{"compound": "wurtzite AlN with O on 6.25% of the anion sites and compensating vacancies on 2.08% of the cation sites", "system": "stress-free, Al47N45O3 cell, uniform polarization reversal through the layered hexagonal structure", "method": "PBEsol", "remark": "the same calculation in r2SCAN+rVV10 missed its lab check; real films switch at far lower fields", "intrinsic switching field from the maximum slope of the energy path, forward [MV/cm]": 26.5, "ideal coercive field from the steepest point of the switching energy profile, backward [MV/cm]": 26.5}
{"compound": "the gas-phase ion-pair formation e⁻ + TeF4 → TeF3⁺ + F⁻ + e⁻", "method": "ωB97M-V//ωB97X-D3(BJ)", "remark": "not checked against measurements", "0 K thermochemical limit for the reaction [eV]": 9.48}
{"compound": "HCHO on Si(100)-(2×1) with each dimer atom capped by a single H", "system": "coverage 0.85 per nm², intact", "method": "r²SCAN+rVV10", "remark": "at best metastable, as a reacted form is lower in r2SCAN+rVV10", "E_def,surf [eV]": 0.01, "adsorbate distortion energy [eV]": 0.01, "interaction energy between the distorted adsorbate and distorted surface [eV]": -0.27, "nonlocal vdW term of the adsorption energy [eV]": -0.14, "ZPE change on adsorption [eV]": 0.04, "highest harmonic wavenumber of the adsorbate [cm⁻¹]": 2936}
{"compound": "appearance of Br⁺ from gaseous SbOBr under electron impact (co-products: SbO + 2 e⁻)", "method": "CCSD(T)//ωB97X-D3(BJ)", "remark": "not checked against measurements", "0 K thermochemical limit for the reaction [eV]": 14.48}